DFT results

A neutral vacant potassium site (site 1 of 2) in tetragonal Rb₃K₃Au₂O₂ (space group No. 115) (simulation box of 30 atoms) was studied in PBE (remark: doubtful: the moment doesn't fit the electron count, so bands are partly filled on this k-mesh), where its net spin magnetisation per cell equals 0.544 μB and its largest single-site spin moment (m_max) equals 0.172 μB.